Computed values

Within PBE+U, 2-manganese tetraphosphide (001) (d<sub>slab</sub> = 9.8 Å) (remark: doubtful) is found to have an IP of 5.3 eV.